Simulation summary

Within PBEsol ΔSCF on r²SCAN geometries, Sr on La's site next to Y on La's site in hexagonal La2O3 (P-3m1) (charge -1, atom: Sr with 7 O at 2.44 to 2.90 Å, part of the defect) (remark: such values missed their lab check, which had only other elements) is found to have a core-level Sr 3d binding-energy shift (relative to Sr on La's site at charge -1) of 0.04 eV. Within HSE06 ΔSCF on r²SCAN+rVV10 geometries, a C atom (in C12H31GaN3; bonded to 2 H, N and C; C-N 1.47 Å, C-C 1.52 Å; one of 4 alike) of reacted Ga(NEt2)3 (turned into C12H31GaN3 (with H from the slab, on O)) on (101) face of alpha-cristobalite SiO₂ carrying 4.9 hydroxyls per square nanometre as single silanols (at a coverage of 0.61/nm²) (remark: its lab check passed, but had no case like this; other products may be lower) is found to have a core-level C 1s binding energy (from the vacuum level of the adsorbate-free surface, calibrated to one measured line) of 291.10 eV.